Calculations on ZnO:Y (P63mc, [Y] = 1.2×10²¹ cm⁻³, 2.78% of Zn sites) (periodic array of neutral dopants, at the undoped r2SCAN lattice, no spin-orbit coupling) with r2SCAN (remark: not checked against measurements) yield a band velocity relative to the undoped band's (corrected for the array's band folding, at the Fermi surface) of 1, a spectral weight kept by the unfolded band (at the Fermi surface) of 97 %, a share of the band on Y (at the Fermi surface) of 1.4 % and a share of the band on the replaced atom before doping (at the Fermi surface) of 1.2 %.
With HSE06 on r²SCAN geometries, we obtain for InGaZnO4 (R3m) with Sc on 25% of the In sites (3.1×10²¹ cm⁻³) (crystal with Ga and Zn in separate layers, periodic array of neutral dopants, at the undoped r2SCAN lattice, no spin-orbit coupling) (remark: not checked against measurements) a band velocity relative to the undoped band's (corrected for the array's band folding, conduction band, at the level that one electron per dopant would reach) of 0.96, a spectral weight kept by the unfolded band (conduction band, at the level that one electron per dopant would reach) of 94 %, a share of the band on Sc (conduction band, at the level that one electron per dopant would reach) of 2.5 % and a share of the band on the replaced atom before doping (conduction band, at the level that one electron per dopant would reach) of 5.7 %.
Calculations on niobium-doped 2H-MoSe2 (P63/mmc) at a doping level of 6.7×10²⁰ atoms/cm³ (4.17% Mo-site substitution) (bulk layered crystal, periodic array of neutral dopants, at the undoped r2SCAN+rVV10 lattice, no spin-orbit coupling) with r²SCAN on r²SCAN+rVV10 geometries (remark: not checked against measurements) yield a band velocity relative to the undoped band's (corrected for the array's band folding, at the Fermi surface) of 0.95, a spectral weight kept by the unfolded band (at the Fermi surface) of 81 %, a share of the band on Nb (at the Fermi surface) of 5.9 % and a share of the band on the replaced atom before doping (at the Fermi surface) of 3.2 %.
With LAK on r²SCAN geometries, we obtain for In2O3 (Ia-3) with Al on 1.56% of the In sites (4.8×10²⁰ cm⁻³) (periodic array of neutral dopants, site beside 6 O, at the undoped r2SCAN lattice, site symmetry -3, no spin-orbit coupling) (remark: not checked against measurements; another form is close in energy, and other methods may prefer it) a band velocity relative to the undoped band's (corrected for the array's band folding, conduction band, at the level that one electron per dopant would reach) of 1, a spectral weight kept by the unfolded band (conduction band, at the level that one electron per dopant would reach) of 100 %, a share of the band on Al (conduction band, at the level that one electron per dopant would reach) of 0.3 % and a share of the band on the replaced atom before doping (conduction band, at the level that one electron per dopant would reach) of 1.0 %.